{"compound": "CeF8LaNa2", "space_group": "I-4m2, no. 119", "method": "r²SCAN+U", "magnetisation [T]": 0.065}
{"compound": "F8Li2NaSi", "space_group": "P2/m, no. 10", "method": "r²SCAN", "magnetisation [T]": 0.091}
{"compound": "AmNa3O12Ta4", "space_group": "Amm2, no. 38", "method": "r²SCAN", "magnetisation [T]": 0.32, "spin polarisation at Fermi level [%]": -3}
{"compound": "YCo2Zn10", "space_group": "Fmmm", "method": "r²SCAN", "magnetisation [T]": 0.18, "spin polarisation at Fermi level [%]": 10}
{"compound": "BaH2O14Se4V2", "space_group": "P21/c, no. 14", "method": "r²SCAN+U", "magnetisation [T]": 0.077}
{"compound": "CoCu3F12K2", "space_group": "P-1, no. 2", "method": "r²SCAN+U", "magnetisation [T]": 0.094}
{"compound": "Ir4MgYZr2", "space_group": "R-3m, no. 166", "method": "r²SCAN", "magnetisation [T]": 0.077, "spin polarisation at Fermi level [%]": 43}
{"compound": "Li2EuGeO4", "space_group": "I-42m", "method": "r²SCAN", "magnetisation [T]": 0.88}
{"compound": "Ga3IrNi2Ti3", "space_group": "P-62m, no. 189", "method": "r²SCAN", "magnetisation [T]": 0.14, "spin polarisation at Fermi level [%]": 39}
{"compound": "VMn5Ga4", "space_group": "P4/mmm", "method": "r²SCAN", "magnetisation [T]": 0.66, "spin polarisation at Fermi level [%]": -11}
{"compound": "Br6CsKPa", "space_group": "P-31c, no. 163", "method": "r²SCAN+rVV10", "magnetisation [T]": 0.030}
{"compound": "O6Pa2V", "space_group": "Pnnm, no. 58", "method": "r²SCAN", "magnetisation [T]": 0.26}
{"compound": "Mn2NpO8U", "space_group": "Cmmm, no. 65", "method": "r²SCAN+U", "magnetisation [T]": 0.82}
{"compound": "CrMo2S4", "space_group": "C2/c", "method": "r²SCAN", "magnetisation [T]": 0.40, "spin polarisation at Fermi level [%]": 100}
{"compound": "Ce2O4Sr", "space_group": "Pnma, no. 62", "method": "r²SCAN+U", "magnetisation [T]": 0.20}
{"compound": "CrFe3Ni12", "space_group": "P4/mmm, no. 123", "method": "r²SCAN", "magnetisation [T]": 1.36, "spin polarisation at Fermi level [%]": -6}
{"compound": "AgFe4Pd15", "space_group": "P4/mmm, no. 123", "method": "r²SCAN", "magnetisation [T]": 0.74, "spin polarisation at Fermi level [%]": -56}
{"compound": "CuMn4S8", "space_group": "F-43m", "method": "r²SCAN", "magnetisation [T]": 0.65, "spin polarisation at Fermi level [%]": 91}
{"compound": "CuF7K3", "space_group": "P4/mbm, no. 127", "method": "r²SCAN", "magnetisation [T]": 0.007}
{"compound": "CrNiS4Ti", "space_group": "Imma, no. 74", "method": "r²SCAN", "magnetisation [T]": 0.19, "spin polarisation at Fermi level [%]": 76}
{"compound": "CrMnFe14", "space_group": "Cmmm", "method": "r²SCAN", "magnetisation [T]": 2.23, "spin polarisation at Fermi level [%]": -49}
{"compound": "Fe3Rh12Ga", "space_group": "P4/mmm", "method": "r²SCAN", "magnetisation [T]": 0.20, "spin polarisation at Fermi level [%]": 6}
{"compound": "Fe2Ni5V", "space_group": "Fmm2, no. 42", "method": "r²SCAN", "magnetisation [T]": 0.88, "spin polarisation at Fermi level [%]": -63}
{"compound": "Cs4CuK2O8Si2", "space_group": "P42/mnm, no. 136", "method": "r²SCAN", "magnetisation [T]": 0.035}
{"compound": "Cr3S2Te2", "space_group": "C2/m, no. 12", "method": "r²SCAN", "magnetisation [T]": 0.77, "spin polarisation at Fermi level [%]": 100}
{"compound": "Cs2AgPuBr6", "space_group": "C2/m", "method": "r²SCAN+U", "magnetisation [T]": 0.16}
{"compound": "FeLa2NiO6", "space_group": "C2/m, no. 12", "method": "r²SCAN+U", "magnetisation [T]": 0.59, "spin polarisation at Fermi level [%]": 100}
{"compound": "BaAgAmSe3", "space_group": "Cmcm", "method": "r²SCAN+rVV10", "magnetisation [T]": 0.43, "spin polarisation at Fermi level [%]": 100}
{"compound": "Cr2RhTe4", "space_group": "Fdd2", "method": "r²SCAN", "magnetisation [T]": 0.48, "spin polarisation at Fermi level [%]": 95}
{"compound": "TiNi3Zn2", "space_group": "P-3m1", "method": "r²SCAN", "magnetisation [T]": 0.006, "spin polarisation at Fermi level [%]": -7}
{"compound": "AuBa6Pd", "space_group": "P-31c, no. 163", "method": "r²SCAN", "magnetisation [T]": 0.012, "spin polarisation at Fermi level [%]": 1}
{"compound": "Ir2ScTi2", "space_group": "Cmcm, no. 63", "method": "r²SCAN", "magnetisation [T]": 0.063, "spin polarisation at Fermi level [%]": 0.0}